{"formula": "CaMnF6", "sg": "C2/m", "xc": "r²SCAN+U", "nearest neighbours (Mn–F) [Å]": 1.81, "nearest neighbours (Ca–F) [Å]": 2.25}
{"formula": "LiNpSeS", "sg": "R3m", "xc": "r2SCAN meta-GGA", "nearest neighbours (Li–Se) [Å]": 2.80, "nearest neighbours (Np–S) [Å]": 2.81}